- Ti$_2$ZrN$_3$ (Immm, orthorhombic): MACE-MPA-0 (machine-learned potential) shear modulus (Hill average) 124.6 GPa, Young's modulus (Hill average) 320.1 GPa, Poisson's ratio (Hill average) 0.285
- Ru3Cu (P-6m2): PET-OMAD-S (machine-learned potential) shear modulus (Hill average) 128.1 GPa, Young's modulus (Hill average) 329.5 GPa, elastic constant C11 466.1 GPa, elastic constant C12 168.8 GPa, elastic constant C13 154.0 GPa, elastic constant C33 431.1 GPa
- NiCo$_3$Pd$_2$O$_6$ (C2/m, monoclinic): PET-OMat-S (machine-learned potential) shear modulus (Hill average) 71.76 GPa, Young's modulus (Hill average) 188.6 GPa, Poisson's ratio (Hill average) 0.314, longitudinal speed of sound in a polycrystal 6.045 km/s, transverse speed of sound in a polycrystal 3.148 km/s, elastic Debye temperature 480.4 K
- vanadium(V) oxide arsenate (Pmn2$_1$, orthorhombic): MACE-MPA-0+D3(BJ) (machine-learned potential) shear modulus (Hill average) 28.33 GPa, Young's modulus (Hill average) 72.44 GPa
- Zr$_3$HfCN$_3$ (P3m1, trigonal): PET-OMAD-S (machine-learned potential) shear modulus (Hill average) 144.8 GPa, Young's modulus (Hill average) 357.2 GPa, elastic constant C11 427.7 GPa, elastic constant C12 141.8 GPa, elastic constant C13 98.25 GPa, elastic constant C33 474.7 GPa
- magnesium monoxide (F-43m, cubic): PET-OMat-S (machine-learned potential) shear modulus (Hill average) 52.72 GPa, Young's modulus (Hill average) 136.9 GPa, elastic constant C11 150.5 GPa, elastic constant C12 94.85 GPa, elastic constant C44 80.76 GPa; vs experimental value: MgO (Fm-3m): Young's modulus 310 GPa (ceramic, typical value); MgO (periclase, Fm-3m): shear modulus 131 GPa (298 K, isotropic aggregate (VRH))
- Ge$_5$Si$_7$ (Cm, monoclinic): GFN1-xTB (tight binding) shear modulus (Hill average) 40.65 GPa, Young's modulus (Hill average) 104.1 GPa, Poisson's ratio (Hill average) 0.281, Vickers hardness (empirical estimate) 6.139 GPa
- Ga3Al2PAs4 (Cm): PET-OMat-S (machine-learned potential) shear modulus (Hill average) 40.66 GPa, Young's modulus (Hill average) 101.0 GPa, Poisson's ratio (Hill average) 0.242, Vickers hardness (empirical estimate) 6.140 GPa, longitudinal speed of sound in a polycrystal 5.293 km/s, transverse speed of sound in a polycrystal 3.086 km/s
- Zn$_3$Hg$_2$S$_4$Se (Imm2, orthorhombic): Stillinger-Weber (force field) shear modulus (Hill average) 23.16 GPa, Young's modulus (Hill average) 62.95 GPa, Poisson's ratio (Hill average) 0.359, longitudinal speed of sound in a polycrystal 4.202 km/s, transverse speed of sound in a polycrystal 1.971 km/s, elastic Debye temperature 234.3 K
- Fe$_2$BaPAs (I4mm, tetragonal): PET-OMat-S (machine-learned potential) shear modulus (Hill average) 44.25 GPa, Young's modulus (Hill average) 111.9 GPa, elastic constant C11 143.0 GPa, elastic constant C12 45.96 GPa, elastic constant C13 51.67 GPa, elastic constant C33 127.8 GPa
- ZnCdSnMgO$_4$ (Pmmm, orthorhombic): MACE-MPA-0 (machine-learned potential) shear modulus (Hill average) 34.64 GPa, Young's modulus (Hill average) 94.71 GPa, highest zone-centre vibration of the computed cell 407.1 cm⁻¹
- In$_5$P$_3$Sb$_2$ (R3m, rhombohedral): PET-OMat-S (machine-learned potential) shear modulus (Hill average) 22.49 GPa, Young's modulus (Hill average) 57.87 GPa, elastic constant C11 76.93 GPa, elastic constant C12 28.68 GPa, elastic constant C13 26.93 GPa, elastic constant C33 88.30 GPa
- In$_6$As$_5$Sb (P3m1, trigonal): PBEsol shear modulus (Hill average) 23.79 GPa, Young's modulus (Hill average) 62.01 GPa, elastic constant C11 85.57 GPa, elastic constant C12 40.19 GPa, elastic constant C13 29.46 GPa
- SnHfCdZnO$_6$ (R3, rhombohedral): MACE-MPA-0 (machine-learned potential) shear modulus (Hill average) 74.27 GPa, Young's modulus (Hill average) 194.7 GPa, elastic constant C11 298.0 GPa, elastic constant C12 139.4 GPa, elastic constant C13 115.6 GPa, elastic constant C33 224.6 GPa
- Bi$_7$As (R3m, rhombohedral): PET-MAD-S 1.6 (machine-learned potential) shear modulus (Hill average) 13.39 GPa, Young's modulus (Hill average) 34.90 GPa, highest zone-centre vibration of the computed cell 153.8 cm⁻¹, Poisson's ratio (Hill average) 0.303, longitudinal speed of sound in a polycrystal 2.285 km/s, transverse speed of sound in a polycrystal 1.214 km/s
- Al$_6$Cu$_2$Ru (P-3m1, trigonal): PET-MAD-S 1.6 (machine-learned potential) shear modulus (Hill average) 48.70 GPa, Young's modulus (Hill average) 126.5 GPa, elastic constant C11 173.1 GPa, elastic constant C12 79.65 GPa, elastic constant C13 64.61 GPa, elastic constant C33 179.9 GPa
- RuAlBi$_2$O$_6$ (R-3, rhombohedral): SevenNet-l3i5 (machine-learned potential) shear modulus (Hill average) 50.74 GPa, Young's modulus (Hill average) 133.0 GPa, highest zone-centre vibration of the computed cell 669.2 cm⁻¹, energy of mixing from BiRuO3 and BiAlO3 in the R3c structure 33.77 meV/atom, Poisson's ratio (Hill average) 0.311, longitudinal speed of sound in a polycrystal 4.538 km/s
- ZrHf$_4$Se$_{10}$ (C2/m, monoclinic): MACE-MPA-0+D3(BJ) (machine-learned potential) shear modulus (Hill average) 25.22 GPa, Young's modulus (Hill average) 59.33 GPa, Poisson's ratio (Hill average) 0.176
- NbTaLi$_2$O$_6$ (R-3, rhombohedral): MACE-MPA-0+D3(BJ) (machine-learned potential) shear modulus (Hill average) 96.50 GPa, Young's modulus (Hill average) 237.5 GPa, elastic constant C11 275.2 GPa, elastic constant C12 61.59 GPa, elastic constant C13 98.95 GPa, elastic constant C33 253.2 GPa
- Cu3Au-type Pt$_3$Ni: MEAM (force field) shear modulus (Hill average) 75.49 GPa, Young's modulus (Hill average) 206.7 GPa, energy of mixing from Pt and Ni in the Fm-3m structure -112.7 meV/atom
- SnSiGe2O8 (Immm): r2SCAN shear modulus (Hill average) 130.3 GPa, Young's modulus (Hill average) 331.1 GPa, energy of mixing from SnGeO4 and SiGeO4 in the Cmmm structure 40.00 meV/atom
- VHfTa$_2$Ti$_4$Si$_8$ (Cmmm, orthorhombic): PET-OMat-S (machine-learned potential) shear modulus (Hill average) 55.65 GPa, Young's modulus (Hill average) 147.6 GPa, highest zone-centre vibration of the computed cell 389.6 cm⁻¹, energy of mixing from Ti2TaVSi4 and Ti2TaHfSi4 in the Pmmm structure 4.511 meV/atom
- AlMn$_2$As (P2$_1$, monoclinic): SevenNet-0 (machine-learned potential) shear modulus (Hill average) 39.89 GPa, Young's modulus (Hill average) 106.4 GPa, Poisson's ratio (Hill average) 0.334
- Ga$_4$In$_2$N$_3$As$_3$ (Cm, monoclinic): PBEsol shear modulus (Hill average) 35.64 GPa, Young's modulus (Hill average) 92.68 GPa, Poisson's ratio (Hill average) 0.300